Compound & Symmetry & Functional & Result \\
\hline
CuHfNiSi$_{2}$ & I$\bar{4}$m2, No. 119 & AM05 & density of states N(E) averaged over approximately E$_{F}$ ± 0.2 eV 0.264 states/eV per atom \\
Cu$_{5}$NiSb$_{3}$Sn$_{3}$ & R3, No. 146 & PET-OMat-S (machine-learned potential) & transverse acoustic velocity v$_{T}$ in polycrystalline form 1.845 km s⁻¹; Debye temperature derived from elastic moduli 230.8 K \\